Computed values

At the r2SCAN for the defects, against the other code's G0W0 band edges level, ordered Sr₂Ge₀.₅Si₀.₅B₂O₇ in P4̄ shows a p-type pinning energy E_pin(p) − E_VBM(G₀W₀) of 2.72 eV and an n-type Fermi-level limit below the G₀W₀ conduction band edge of 3.67 eV.
At the r2SCAN for the defects, against the other code's G0W0 band edges level, kyanite-type Al₂GeO₅ shows a p-type pinning energy E_pin(p) − E_VBM(G₀W₀) of 2.83 eV and an n-type Fermi-level limit below the G₀W₀ conduction band edge of 2.30 eV.